Q: What does hybrid DFT (HSE06) give for MnRhCl6 in C2 (spins parallel)?
A: The calculated VBM–CBM gap is 1.38 eV.

Task: estimate the rVV10 result for C4H6N2Te2Ge in Pmmn (at 4 GPa) (remark: doubtful: the cell may not be fully relaxed).
Answer: calculated VBM–CBM gap 1.83 eV

Q: What does DFT (LDA) give for ZnY2Pd3 in P4/mmm?
A: The calculated VBM–CBM gap is 0.00 eV.

Q: What does DFT-PBEsol give for MoIr3Mn2 in C2/m (remark: not the ground state)?
A: The calculated VBM–CBM gap is 0.00 eV.

Q: What does WC give for Al2Co2Ir2ReHf in P-4m2?
A: The calculated VBM–CBM gap is 0.00 eV.

Q: What does DFT (LDA) give for Sn2VTiS8 in P2/m?
A: The calculated VBM–CBM gap is 0.00 eV.

Q: What does DFT (r2SCAN) give for Na2AgTlF6 in R3 (-3% biaxial strain in the (11-20) plane)?
A: The calculated VBM–CBM gap is 1.12 eV.

Q: What does DFT-PBEsol give for Mg2Co2Ga3 in C2/m (-1% biaxial strain in the (001) plane)?
A: The calculated VBM–CBM gap is 0.00 eV.

Task: estimate the hybrid DFT (HSE06) result for MnInF6 in R-3m.
Answer: calculated VBM–CBM gap 0.00 eV

Q: What does hybrid DFT (HSE06) give for Al4Sc2InN7 in R3m (+2% biaxial strain in the (0001) plane, other dimensions held)?
A: The calculated VBM–CBM gap is 2.64 eV.

Task: estimate the evGW@r²SCAN result for GaAlPAs in Pmm2 (-1% biaxial strain in the (001) plane).
Answer: calculated VBM–CBM gap 1.94 eV

Q: What does hybrid DFT (HSE06) give for TaZrSr2O6 in Fm-3m?
A: The calculated VBM–CBM gap is 0.00 eV.

Q: What does DFT-PBEsol give for CuPdLa2O6 in R-3 (+2% biaxial strain in the (0001) plane)?
A: The calculated VBM–CBM gap is 0.00 eV.

Q: What does hybrid DFT (HSE06) give for SnCd2Pb2Se5 in P-1?
A: The calculated VBM–CBM gap is 0.88 eV.

Q: What does hybrid DFT (HSE06) give for Pt3Ge in P6_3/mmc?
A: The calculated VBM–CBM gap is 0.00 eV.

Q: What does r²SCAN+D3(BJ) give for PoBiBr in P3m1 (+3% uniaxial strain along [11-20])?
A: The calculated VBM–CBM gap is 0.88 eV.